Computed values

Calculations on a neutral Ba vacancy (8-fold site) in Ba3CaMg2 (P4/mmm) (24-atom cell, from the pure elements) with r²SCAN yield an energy of formation of 1.64 eV.
With SG4, we obtain for a neutral Ti-on-Ta antisite (site 1 of 2) in trigonal Ta2TiSi3C6 (P3m1) (periodic cell with 36 atoms) a density of states N(E) averaged over approximately E_F ± 0.4 eV of 0.306 states/eV per atom.
With PBEsol, we obtain for orthorhombic Cu3GeO4 (010) (Pmn21) (10.9 Å slab) (remark: doubtful: the average over energy may be far from the value at the Fermi level itself, and can even change the other way) a density of states N(E) averaged over approximately E_F ± 0.2 eV of 0.532 states/eV per atom.
With PBEsol, we obtain for Ag substituting for Mg in Mg4IrCu (I422) (1 in 32) a density of states N(E) averaged over approximately E_F ± 0.4 eV of 0.291 states/eV per atom.
Calculations on a neutral vacancy on the Fr sublattice (6-fold site) in tetragonal Fr3LuF6 (I4/m) (periodic cell with 30 atoms) with PBEsol yield an average displacement of first-nearest-neighbor atoms away from the defect site of -0.037 Å and a largest atomic shift in the host crystal of 0.249 Å.
Calculations on a neutral W-on-Mo antisite (site 3 of 3) in orthorhombic W7Mo5 (Cmmm) (supercell size: 24 atoms, chemical potential limit: W-rich) with r2SCAN+SOC yield an energy of formation of 0.02 eV.
With HSE12, we obtain for permingeatite (Cu3SbSe4) a density of states N(E) averaged over approximately E_F ± 0.4 eV of 0.064 states/eV per atom.
With HSE06, we obtain for Cs replacing K in rhombohedral potassium hexafluorobromate (KBrF6) (R-3m) (1-in-8 replacement) an energy of substitution of -0.13 eV.
With r2SCAN+SOC, we obtain for orthorhombic AgCu2AuSn2 (010) (Cmcm) (18.9 Å slab) (remark: doubtful: it includes the strain energy of another functional's geometry) a surface energy per unit area of 0.66 J/m^2.
Calculations on Co2Al5 (P63/mmc) with OFR2 yield a density of states N(E) averaged over approximately E_F ± 0.4 eV of 0.279 states/eV per atom.
Calculations on cubic RhNi3 (111) (Pm-3m) (4.1 Å slab) with r²SCAN yield a density of states N(E) averaged over approximately E_F ± 0.2 eV of 1.086 states/eV per atom, a spin polarization around the Fermi energy of -73.52 % and a largest local magnetic moment (spin contribution) of 0.989 μ_B.
With HSE06, we obtain for a neutral vacancy on the Ag sublattice (site 1 of 2) in tetragonal AuAg3 (I4/mmm) (periodic cell with 32 atoms) a density of states N(E) averaged over approximately E_F ± 0.4 eV of 0.233 states/eV per atom.
With HSE06+D3(BJ), we obtain for monoclinic ordered HfS0.75Se0.75Te0.5 (Cm) (remark: doubtful) a density of states N(E) averaged over approximately E_F ± 0.4 eV of 0.114 states/eV per atom.
Calculations on hexagonal Sr3InO (11-20) (P63/mmc) (10.9 Å slab) with r²SCAN yield a work function Φ of 3.08 eV.
Calculations on La4Ag3Au (Pm) with r²SCAN yield an average bond length from Au to its 9 closest atoms of 3.175 Å and an average bond length from Ag to its 9 closest atoms of 3.195 Å.
Calculations on orthorhombic V15Mn (Cmmm) with r2SCAN-L yield a density of states N(E) averaged over approximately E_F ± 0.4 eV of 1.510 states/eV per atom.